bare zinc-blende ZnS(110), O atom (bonded to C, and to Zn of the surface; accepting an H bond from O) of intact adsorbed acetylacetone (enol), coverage 0.82 per nm²
functional: PBEsol ΔSCF on r2SCAN+rVV10 geometries
remark: not checked against measurements; less sure, as electrons probably drifted into a level that the hole pulls down
O 1s XPS chemical shift from O bound to C in gas-phase acetylacetone (Hacac): 0.41 eV

α-cristobalite SiO2(101) surface with 4.9 single silanol groups per nm², O atom (in C6H16O4V; bonded to H and V; accepting 2 H bonds from O, donating an H bond to O; one of 2 alike) of the adsorbed product of the step O-VO(OiPr)2* + H2O → O-V(OH)2(OiPr)2* (earlier: VO(OiPr)3 binds at O-H and loses OiPr as iPrOH), coverage 0.61 per nm²
functional: r2SCAN ΔSCF on r2SCAN+rVV10 geometries
remark: not checked against measurements; the product may have lower forms
core-level O 1s binding-energy shift (relative to O bonded to V in gaseous VO(OiPr)3): 0.76 eV
initial-state part of the O 1s shift (relative to O bonded to V in gaseous VO(OiPr)3): 0.75 eV
final-state (screening) part of the O 1s shift (relative to O bonded to V in gaseous VO(OiPr)3): 0.01 eV

monoclinic HfO2(010) between TiN(001) electrodes, added O atom (bonded to 6 Ti at 2.18 to 2.21 Å; 4.2 Å into the electrode from the electrode's outer plane) at O on N's site (4.2 Å into the electrode from the electrode's outer plane) in a stack
functional: LAK ΔSCF on r2SCAN geometries
remark: atoms' shifts narrowly missed their lab check; one small model of the interface; the stack has a lower, rebuilt form; the shift's zero is unsure by a few tenths of an eV; includes this model's interface dipole
O 1s CLS vs. the average BE 3–5.5 Å from the metal in defect-free m-HfO2(010): -0.03 eV

amorphous InGaZnO_x (In/Ga/Zn molar ratio 4/2/3), O atom (of those within 4 Å) whose 1s level changes most at an O vacancy holding one H (charge -1; with two electrons trapped on metals)
functional: LAK ΔSCF on r2SCAN geometries
remark: not checked against measurements; a learned potential made the glass; without the cell's charged background, about 0.2 eV higher per unit of positive charge; most sites may ionize in a larger cell; some sites include a lasting rearrangement of the glass; most sites are probably less stable than at charge +1
mean shift in O 1s core-electron binding energy (ΔCEBE) across 23 sites, measured from the oxygen average in the defect-free film: -0.50 eV
O 1s chemical shift with respect to the average O 1s binding energy in the defect-free film, lowest of 23 sites: -1.75 eV
Eb(O 1s, highest of 23 sites) − Eb(O 1s, defect-free film mean): 0.60 eV
ΔEB(O 1s) relative to the O average in the defect-free film (mean of the 3 sites coordinated to 2 In, 1 Ga and 1 Zn): -0.21 eV
mean O 1s core-level binding-energy shift over the 5 sites bonded to 3 In (relative to the O mean in the defect-free film): -0.96 eV
ΔEB(O 1s) relative to the O average in the defect-free film (mean of the 3 sites coordinated to 1 In, 1 Ga and 1 Zn): -0.50 eV

fluorinated bixbyite-type Y2O3(111) with 3.1 F atoms/nm² in bridge sites, O atom (in C2H3O2; bonded to C, and to Y of the surface) of reacted acetic acid (split into C2H3O2 (on Y) and H (on O)), coverage 0.52 per nm²
functional: PBEsol ΔSCF on r2SCAN+rVV10 geometries
remark: not checked against measurements; other products may be lower
O 1s BE shift (reference: O attached to C in AcOH vapor): -1.42 eV

nitrided SiO2 on the (0001) and (000-1) faces of 4H-SiC, O atom (bonded to 2 Si at 1.59 to 1.61 Å with an angle of 137°; 3.7 Å from the defect's centre; 3.1 Å into the amorphous SiO2 from the interface at the Si face (0001) of 4H-SiC) at a Si dangling bond (backed by three C) with added F (charge 0; at the interface at the Si face (0001) of 4H-SiC) in a stack
functional: HSE06 ΔSCF
remark: atoms' shifts narrowly missed their lab check; one small model of the interface
O 1s chemical shift relative to the same atom in the absence of the defect: -0.06 eV

Si(100)-(2×1), with one F on each dimer atom, O atom (bonded to 2 Si of the surface; one of 2 alike) of reacted RuO4 (split into O2Ru (on Si) and 2 × O (on Si)), coverage 0.85 per nm²
functional: r2SCAN ΔSCF on r2SCAN+rVV10 geometries
remark: not checked against measurements; other products may be lower
O 1s BE shift (reference: O attached to Ru in RuO4 vapor): -1.52 eV
ΔBE_initial(O 1s) vs. O bonded to Ru in RuO4(g): -0.53 eV
electronic relaxation part of the oxygen 1s XPS shift, referenced to O attached to Ru in RuO4 vapour: -0.99 eV

amorphous oxide of In and Zn in the atomic ratio 5:1, O atom (of a hydroxyl; neighbours In at 2.17 Å (which has 5 O), In at 2.30 Å (5 O), In at 2.36 Å (5 O); H at 0.970 Å; 0.97 Å from the defect) at two interstitial H from a split H2 (charge 0; as one H on metal and a hydroxyl; the metals nearest to either H are In at 1.8 Å, Zn at 2.3 Å, Zn at 2.4 Å, In at 2.8 Å and In at 2.8 Å)
functional: r2SCAN ΔSCF
remark: a learned potential made the glass
oxygen 1s core-level binding energy minus its mean value in the film without defects: 2.33 eV

amorphous oxide of In and Ga in the atomic ratio 1:2, O atom (neighbours Ga at 1.85 Å (which has 4 O), Ga at 1.90 Å (5 O), In at 2.11 Å (5 O); 2.6 Å from the defect) at an O vacancy (charge +2; the missing O was bonded to 3 Ga; nearest metals Ga at 1.8 Å, Ga at 2.1 Å, Ga at 2.8 Å, In at 3.1 Å and Ga at 3.5 Å)
functional: LAK ΔSCF on r2SCAN geometries
remark: not checked against measurements; a learned potential made the glass; without the cell's charged background, about 0.2 eV higher per unit of positive charge
oxygen 1s core-level binding energy minus its mean value in the film without defects: 0.26 eV

amorphous oxide of Ga and Zn in the atomic ratio 1:1, O atom (neighbours Zn at 1.94 Å (which has 4 O), Ga at 1.98 Å (6 O), Zn at 2.07 Å (5 O), Ga at 2.11 Å (5 O); 2.52 Å from the defect) at interstitial H (charge -1; as H on metal; nearest metals Ga at 1.6 Å, Zn at 2.1 Å, Ga at 2.9 Å, Zn at 3.0 Å and Zn at 3.3 Å)
functional: HSE06 ΔSCF on r2SCAN geometries
remark: not checked against measurements; a learned potential made the glass; usually not the lowest form at this charge; without the cell's charged background, about 0.2 eV higher per unit of positive charge
oxygen 1s core-level binding energy minus its mean value in the film without defects: -0.85 eV

amorphous oxide of In and Ga in the atomic ratio 1:5, O atom (of a hydroxyl; neighbours Ga at 1.84 Å (which has 4 O), In at 2.10 Å (6 O); H at 0.987 Å; 0.99 Å from the defect) at interstitial H (charge -1; as a hydroxyl; nearest metals Ga at 2.2 Å, In at 2.6 Å, Ga at 2.8 Å, Ga at 2.8 Å and Ga at 3.1 Å)
functional: HSE06 ΔSCF on r2SCAN geometries
remark: a learned potential made the glass; metals trap two of the electrons, and in HSE06 such forms are almost never as stable as charge +1; includes a lasting rearrangement of the glass; without the cell's charged background, about 0.2 eV higher per unit of positive charge
oxygen 1s core-level binding energy minus its mean value in the film without defects: 0.53 eV

a-Al2O3-coated a-InGaZn4O7, O atom (bonded to 3 Zn at 1.84 to 2.28 Å and 1 In at 2.20 Å; 2.6 Å from the defect's centre; 2.8 Å into the amorphous InGaZn4O7 from the interface) at an O vacancy (charge +2; 2.2 Å into the amorphous InGaZn4O7 from the interface) in a stack
functional: PBEsol ΔSCF on HSE06 geometries
remark: atoms' shifts narrowly missed their lab check; one small model of the interface
O 1s chemical shift from the average binding energy in the bulk-like region of the amorphous InGaZn4O7 in the absence of the defect: 0.65 eV
initial-state component of the O 1s binding-energy shift, referenced to the average peak position inside the pristine a-InGaZn4O7: 0.56 eV
final-state contribution to the O 1s core-level shift relative to the mean line inside defect-free amorphous InGaZn4O7: 0.09 eV

a-HfO2 on monolayer WSe2, O atom (bonded to 1 H at 0.96 Å and 2 Hf at 2.13 to 2.14 Å; 3.3 Å from the defect's centre; 1.5 Å into the amorphous HfO2 from the interface) at interstitial H (charge +1; 1.7 Å into the amorphous HfO2 from the interface) in a stack
functional: r2SCAN ΔSCF on HSE06+D3(BJ) geometries
remark: atoms' shifts narrowly missed their lab check; one small model of the interface; includes a wider rearrangement of the stack
O 1s chemical shift from the average binding energy in the bulk-like region of the amorphous HfO2 in the absence of the defect: 1.81 eV

a-HfO2 on monolayer WS2, O atom (bonded to 3 Hf at 1.99 to 2.12 Å; 3.9 Å from the defect's centre; 3.3 Å into the amorphous HfO2 from the interface) at an O vacancy (charge +2; 2.1 Å into the amorphous HfO2 from the interface) in a stack
functional: r2SCAN ΔSCF on HSE06+D3(BJ) geometries
remark: atoms' shifts narrowly missed their lab check; one small model of the interface; includes a wider rearrangement of the stack
O 1s chemical shift relative to the same atom in the absence of the defect: 1.02 eV

amorphous oxide of Ga and Zn in the atomic ratio 1:2, O atom (neighbours Ga at 1.87 Å (which has 4 O), Zn at 1.96 Å (4 O), Zn at 2.03 Å (4 O), Zn at 2.12 Å (4 O); 2.69 Å from the defect) at an O vacancy (charge +2; the missing O was bonded to 1 Ga and 2 Zn; nearest metals Zn at 2.3 Å, Zn at 2.6 Å, Ga at 2.9 Å, Zn at 3.1 Å and Zn at 3.1 Å)
functional: HSE06 ΔSCF on r2SCAN geometries
remark: not checked against measurements; a learned potential made the glass; without the cell's charged background, about 0.2 eV higher per unit of positive charge
oxygen 1s core-level binding energy minus its mean value in the film without defects: 0.69 eV

bare (010) surface of NiSi (space group Pnma, b < a and b < c), O atom (bonded to C and Ti, and to Si of the surface; one of 3 alike) of intact adsorbed Ti(OMe)4, coverage 0.89 per nm²
functional: PBEsol ΔSCF on r2SCAN+rVV10 geometries
remark: not checked against measurements; the thin slab distorts; the surface is metastable, as it has a lower form; partly dissociated, with a bond stretched by over 18%
core-level O 1s binding-energy shift (relative to O bonded to C and Ti in gaseous Ti(OMe)4, after adding the adsorbate-free surface's work function): 0.59 eV

amorphous InGaZnO_x (In/Ga/Zn molar ratio 2/1/2), O atom (neighbours Ga at 1.84 Å (which has 4 O), Ga at 1.85 Å (4 O), Zn at 1.98 Å (4 O)), defect-free, quenched sample 7
functional: LAK ΔSCF on r2SCAN geometries
remark: not checked against measurements; a learned potential made the glass
oxygen 1s core-level binding energy minus its mean value in the film without defects: 0.72 eV

Si0.5Ge0.5(100)-(2×1), with one Cl on each dimer atom, O atom (bonded to 2 Si of the surface; O-surface Si 1.62 to 1.63 Å) of reacted O3 (split into 2 × O (on Si) and O (on Ge and Si)), coverage 0.82 per nm²
functional: HSE06 ΔSCF on r2SCAN+rVV10 geometries
remark: not checked against measurements; one random arrangement of the alloy; other products may be lower
O 1s binding energy minus that of O bonded to O in gaseous O3: -4.68 eV

amorphous Ta2O5 with 4.7 OH per nm², O atom (in C7H12HfNO; bonded to H and Hf, and to Ta of the surface) of the adsorbed product of the step O-Hf(C5H5)(NMe2)2* + H2O → O-Hf(C5H5)(NMe2)(OH)* + HNMe2 (earlier: HfCp(NMe2)3 binds at O-H and loses NMe2 as HNMe2), coverage 0.79 per nm²
functional: PBEsol ΔSCF on r2SCAN+rVV10 geometries
remark: not checked against measurements; one small patch, and a learned potential made the glass; the surface is metastable, as it has a lower form; the product may have lower forms
O 1s BE shift from O with 2 bonded H neighbors in H2O vapor: -3.13 eV

amorphous oxide of Ga and Zn in the atomic ratio 1:5, O atom (of a hydroxyl; neighbours Zn at 1.92 Å (which has 4 O), Zn at 2.08 Å (5 O), Zn at 2.09 Å (4 O); H at 1.003 Å; 1.0 Å from the defect) at interstitial H (charge +1; as a hydroxyl; nearest metals Zn at 2.5 Å, Zn at 2.6 Å, Zn at 2.6 Å, Zn at 2.7 Å and Zn at 2.7 Å)
functional: r2SCAN ΔSCF
remark: a learned potential made the glass; includes a lasting rearrangement of the glass; without the cell's charged background, about 0.2 eV higher per unit of positive charge
oxygen 1s core-level binding energy minus its mean value in the film without defects: 1.42 eV

amorphous InGaZnO_x (In/Ga/Zn molar ratio 2/1/3), O atom (of a hydroxyl; neighbours Ga at 2.02 Å (which has 6 O), Zn at 2.08 Å (4 O); H at 0.987 Å; 0.99 Å from the defect) at interstitial H (charge +1; as a hydroxyl; nearest metals Zn at 2.3 Å, Ga at 2.5 Å, Ga at 2.6 Å, In at 2.6 Å and In at 2.9 Å)
functional: r2SCAN ΔSCF
remark: a learned potential made the glass; without the cell's charged background, about 0.2 eV higher per unit of positive charge
oxygen 1s core-level binding energy minus its mean value in the film without defects: 1.19 eV

bare β-Si3N4(0001), O atom (in OH; bonded to H, and to Si of the surface; donating an H bond to N; one of 2 alike) of reacted H2O2 (split into 2 × OH (on Si)), coverage 0.67 per nm²
functional: r2SCAN ΔSCF on r2SCAN+rVV10 geometries
remark: not checked against measurements; the surface is metastable, as it has a lower form; other products may be lower
ΔEB(O 1s) relative to gas-phase H2O2 (O bonded to H and O): -4.35 eV
initial-state contribution to the O 1s core-level shift relative to O bonded to H and O in gaseous H2O2: -1.80 eV
final-state (screening) part of the O 1s shift relative to O bonded to H and O in gaseous H2O2: -2.55 eV

a-HfO2 on monolayer MoS2, O atom (bonded to 5 Hf at 2.13 to 2.79 Å; 2.3 Å from the defect's centre; 6.1 Å into the amorphous HfO2 from the other interface) at an O vacancy (charge +2; 6.1 Å into the amorphous HfO2 from the interface) in a stack
functional: r2SCAN ΔSCF on HSE06+D3(BJ) geometries
remark: atoms' shifts narrowly missed their lab check; one small model of the interface; includes a wider rearrangement of the stack
O 1s chemical shift relative to the same atom in the absence of the defect: 0.45 eV

amorphous oxide of In and Zn in the atomic ratio 2:1, O atom (neighbours In at 2.02 Å (which has 4 O), In at 2.08 Å (5 O), In at 2.32 Å (6 O), In at 2.44 Å (6 O); 2.48 Å from the defect) at an O vacancy (charge +2; the missing O was bonded to 3 In; nearest metals In at 2.3 Å, In at 2.3 Å, In at 2.4 Å, Zn at 3.1 Å and In at 3.6 Å)
functional: r2SCAN ΔSCF
remark: not checked against measurements; a learned potential made the glass; without the cell's charged background, about 0.2 eV higher per unit of positive charge
oxygen 1s core-level binding energy minus its mean value in the film without defects: 0.75 eV